Crystal & Space group & System & Functional & Result \\
\hline
Ta2W2MoN5 & P3m1 & - & PBEsol & theoretical band gap 0.00 eV \\
Pb3HfZr2O9 & P3m1 & +3% equibiaxial strain in (0001) & LDA & effective mass of electrons 0.37 mₑ \\